{"formula": "Sr7MgAl12O24Se2", "sg": "R3m", "case": "(10-14) surface plane", "xc": "r2SCAN", "surface energy γ [J/m²]": 1.33}
{"formula": "Zr2Se", "sg": "P6_3/mmc", "case": "(10-13) surface plane", "xc": "r2SCAN", "surface energy γ [J/m²]": 1.56}
{"formula": "YZnGe", "sg": "P6_3/mmc", "case": "(0001) surface plane", "xc": "r2SCAN", "surface energy γ [J/m²]": 1.52}
{"formula": "Ag4BiIn3(SeO4)8", "sg": "C2/m", "case": "(20-1) surface plane", "xc": "r2SCAN", "surface energy γ [J/m²]": 0.28}
{"formula": "Na2CdSnS4", "sg": "I-42m", "case": "(001) surface plane", "xc": "r²SCAN+rVV10", "remark": "may be polar", "surface energy γ [J/m²]": 1.16}
{"formula": "ErSi", "sg": "Pnma", "case": "(010) surface plane", "xc": "r2SCAN", "surface energy γ [J/m²]": 1.29}
{"formula": "Bi3NbO7", "sg": "C2221", "case": "(001) surface", "xc": "r2SCAN", "surface energy γ [J/m²]": 0.52}
{"formula": "Hf3Se4", "sg": "I4_132", "case": "(110) surface plane", "xc": "r²SCAN+rVV10", "remark": "perhaps lowered by a distortion", "surface energy γ [J/m²]": 0.60}